| Compound | Space group | Case | Theory | Remark | Result |
|---|---|---|---|---|---|
| Cr2AlCoN4 | R-3m, #166 | - | r²SCAN | - | largest atomic moment 2.33 μB; magnetisation 0.00 T; lead of parallel spins over the best other order -134 meV per magnetic atom |
| ZrAsF | C2, #5 | - | r²SCAN+rVV10 | - | volume 17.4 Å³ per atom |
| MnPoO3 | Pbca, #61 | - | r²SCAN+U | - | largest atomic moment 4.21 μB; magnetisation 0.00 T; lead of parallel spins over the best other order -16 meV per magnetic atom |
| Sc2FeYO6 | P-1, #2 | - | r²SCAN+U | - | density 4.50 g/cm³; energy above competing phases 43 meV/atom |
| CrLu3Pr3SbTe | P-6, #174 | double counting: fixed, bands: r2scan, kelvin: 600 | r²SCAN+DMFT at 600 K with a fixed double counting | 4f levels left out | magnetic ions' share of the states at the poorer edge of the gap by DMFT, taken as 0 if there is no gap or a wide band sets it 0.00 % |
| Ru (elemental ruthenium) | - | - | r²SCAN | - | magnetic moment 0.00 μB per atom |
| CuMg4V2O10 | C2/m | - | HSE | - | volume 10.5 Å³ per atom |
| B2S3 (boron trisulfide) | Cm, #8 | - | G0W0 from HSE06 | - | least direct gap by G0W0 from HSE06 4.64 eV; excess of the least direct gap over the band gap by G0W0 from HSE06 0.04 eV |
| Ba3RuNb4O15 | P4/mbm | - | a learned potential, on a structure that the potential relaxed and DFT didn't | - | volume by a learned potential, on a structure that it relaxed and DFT didn't 13.46 Å³ per atom; formation energy by a learned potential, on a structure that it relaxed and DFT didn't -2.866 eV per atom; energy above rivals by a learned potential, on a structure that it relaxed and DFT didn't 35 meV per atom |
| RuCoVTiAs2 | P21/m, #11 | - | r²SCAN | - | formation energy -0.60 eV per atom |
| RbAu (rubidium auride) | P63/mmc, #194 | - | HSE | - | computed band gap 0.00 eV |
| MnMgLi5N4 | Pmmn, #59 | - | r²SCANh | - | volume 9.4 Å³ per atom |